Computed values

Crystal & Symmetry & Theory & Remark & Hole mass (harmonic mean over directions) [m_e] \\
\hline
rock-salt NaF & Fm-3m & revPBE & doubtful & 2.752 \\